Calculated properties

LC-ωPBE-D3(BJ)/SMD//B3LYP-D4 gives HF-mediated Si–N bond cleavage in the SiF3-N(SiH3)2 cluster model of SiN_x in water (6 additional explicit water molecules, 1 M etchant, associative mechanism) (remark: this method missed its lab check) a Gibbs free energy change from the separated reactants to the fourth intermediate (an adduct) at 25 °C of -23.7 kJ/mol, a relative Gibbs energy of transition state 5 (Si–N scission, 25 °C, separated reactants = 0) of -6.1 kJ/mol and a ΔG of the product complex vs. separated reactants (25 °C) of -29.8 kJ/mol.